Calculated properties

Crystal, Symmetry, System, Functional, γ_surf [J/m²]
Ba3ZnO4, "R-3c, #167", (11-20) surface, r2SCAN meta-GGA, 0.8
Sc2TaB6, "P6/mmm, #191", (10-10) surface, r2SCAN+rVV10, 3.5
Zr2IrGa8, "P4/mmm, #123", (113) surface, r2SCAN meta-GGA, 0.9
VZn6, Fm-3m, (100) surface, r2SCAN+rVV10, 1.5
La2AlTe, "Cmcm, #63", (010) surface, r2SCAN meta-GGA, 0.3
CaAl12, I4/mmm, (411) surface, r2SCAN meta-GGA, 0.9
Mn6Si2B, "P-62m, #189", (20-21) surface, r2SCAN meta-GGA, 1.9
Re2Al, I4/mmm, (105) surface, DFT (PBEsol), 3.2
Co3Ge2, R-3m, (02-21) surface, r2SCAN meta-GGA, 1.5
TcPdAl2, "P4/mmm, #123", (111) surface, r2SCAN meta-GGA, 2.0
Zr15GeO32, "P1, #1", (1-31) surface, r2SCAN meta-GGA, 1.3
Ti4AlGe7, "I-4m2, #119", (116) surface, DFT (PBEsol), 1.4